Calculations on Mg₄La₄Li₃CdIn₄ in P-43m, no. 215 with GGA-PBEsol (remark: without LO-TO splitting) yield a top optical phonon of 270 cm⁻¹. With PET-OMat-S (machine-learned potential), we obtain for Ca₄LiSn₂ in R-3m, no. 166 (remark: without LO-TO splitting) a top optical phonon of 243 cm⁻¹. With PET-OMAD-S (machine-learned potential), we obtain for LiNbOsSn in F-43m, no. 216 (remark: without LO-TO splitting) a top optical phonon of 380 cm⁻¹. Calculations on PbSnSTe in P2/m, no. 10 with PET-OMAD-S (machine-learned potential) (remark: without LO-TO splitting) yield a top optical phonon of 183 cm⁻¹. Calculations on Cu₃PSSe₃ in Cm, no. 8 with PET-OMAD-S (machine-learned potential) (remark: without LO-TO splitting) yield a top optical phonon of 405 cm⁻¹. Calculations on BaScTe₂F in P4/mmm, no. 123 with GGA-PBEsol (remark: without LO-TO splitting) yield a top optical phonon of 327 cm⁻¹. Calculations on HfNi2Zn in P4/mmm with HSE (remark: without LO-TO splitting) yield a top optical phonon of 209 cm⁻¹. Calculations on C₁₀H₄Br₄N₂ in Cc, no. 9 (at 2 GPa) with rVV10 (remark: without LO-TO splitting) yield a top optical phonon of 3151 cm⁻¹. With SevenNet-0+D3(BJ) (machine-learned potential), we obtain for Sr₂Ca₂AsBiO in I4mm, no. 107 (remark: without LO-TO splitting) a top optical phonon of 257 cm⁻¹. Calculations on Sr2Co3O5 in Immm with MACE-MPA-0 (machine-learned potential) (remark: without LO-TO splitting) yield a top optical phonon of 501 cm⁻¹. Calculations on VFeGa in I4mm with HSEsol (remark: without LO-TO splitting) yield a top optical phonon of 411 cm⁻¹. With PET-OMAD-S+D3(BJ) (machine-learned potential), we obtain for C₃₂H₁₆O₆ in P2₁/c, no. 14 (at 1 GPa) (remark: without LO-TO splitting) a top optical phonon of 3130 cm⁻¹. With PET-OMat-S (machine-learned potential), we obtain for Co₉InSn₂ in P4/mmm, no. 123 (remark: without LO-TO splitting) a top optical phonon of 241 cm⁻¹. With rVV10, we obtain for HfZrTaSe₆ in Cm, no. 8 (remark: without LO-TO splitting) a top optical phonon of 238 cm⁻¹. With PET-OMAD-S (machine-learned potential), we obtain for In₅N₃As₂ in I4/mmm, no. 139 (remark: without LO-TO splitting) a top optical phonon of 491 cm⁻¹. Calculations on Zr₃W₂ in I4/mmm, no. 139 with GGA-PBEsol (remark: without LO-TO splitting) yield a top optical phonon of 211 cm⁻¹. Calculations on Ta₃Ru₃AgAl in Pmm2, no. 25 with GGA-PBEsol (remark: without LO-TO splitting) yield a top optical phonon of 345 cm⁻¹. With PET-OMat-S (machine-learned potential), we obtain for Hf₂Ir₂Co₂InZn in P-4m2, no. 115 (remark: without LO-TO splitting) a top optical phonon of 207 cm⁻¹. With SevenNet-l3i5+D3(BJ) (machine-learned potential), we obtain for KAlTe2 in Cccm (remark: without LO-TO splitting) a top optical phonon of 339 cm⁻¹. Calculations on ZnAl2HfN4 in I-42m with GGA-PBEsol (remark: without LO-TO splitting) yield a top optical phonon of 744 cm⁻¹. With r²SCAN, we obtain for Pd2CuSn in P4/mmm (remark: without LO-TO splitting) a top optical phonon of 202 cm⁻¹. Calculations on HfTiAg in P4/nmm, no. 129 with MACE-MPA-0 (machine-learned potential) (remark: without LO-TO splitting) yield a top optical phonon of 232 cm⁻¹. Calculations on BeZnSeTe in Pmm2 (-1% biaxial strain in the (010) plane) with r²SCAN (remark: without LO-TO splitting) yield a top optical phonon of 489 cm⁻¹. With PET-OMat-S (machine-learned potential), we obtain for Rh₄NiPtAl₆ in P4/mmm, no. 123 (remark: without LO-TO splitting) a top optical phonon of 384 cm⁻¹.